formula	symmetry	functional	remark	ΔE_mix vs. P-3m1 NaLiNb2Te4 and P-3m1 NaLiTa2Te4 [meV/atom]
NbTaLiNaTe4	C2/m	SOGGA	doubtful: it includes the strain energy of another functional's geometry	-0.938